Calculated properties

Task: estimate the transition-state theory on r2SCAN+rVV10 with RPBE's prefactor result for one copper adatom on a 1×1 commensurate nickel overlayer two atomic layers thick on Co(0001) (remark: not checked against measurements; the added element's arrangement is assumed).
Answer: hop frequency per pathway in the easiest direction at 25 °C 6.6e+10 s⁻¹

Task: estimate the transition-state theory on RPBE with r2SCAN+rVV10's prefactor result for an adsorbed Ru monomer on compressively strained Cu(110) (3%, biaxial) (remark: not checked against measurements; the adatom is metastable, as it's lower once it enters or rearranges the surface).
Answer: hop frequency per pathway in the easiest direction at 25 °C 2.8e+06 s⁻¹, hop frequency per pathway in the easiest direction at 100 °C 4.5e+07 s⁻¹, hop frequency per pathway in the easiest direction at 250 °C 1e+09 s⁻¹ and hop frequency per pathway in the easiest direction at 400 °C 6e+09 s⁻¹